H–O bond scission in adsorbed OH to give adatoms on iodine-precovered Ru(0001) (5.9 I atoms/nm²), 1.02 nm² cell
functional: rev-vdW-DF2
length of the breaking O-H bond in the transition state: 1.30 angstrom
abs(ν_imag) at the TS, rigid slab: 1394 cm⁻¹
Bader charge on the adsorbate in the transition state (net): -0.68 e
ZPE correction to the forward barrier: -0.16 eV

MoO(OH)(ads) → MoO2(ads) + H(ads) on the Mo(321) surface
functional: rev-vdW-DF2
length of the breaking O-H bond in the transition state: 1.22 angstrom
abs(ν_imag) at the TS, rigid slab: 1278 cm⁻¹
Bader charge on the adsorbate in the transition state (net): -1.37 e
ZPE correction to the forward barrier: -0.17 eV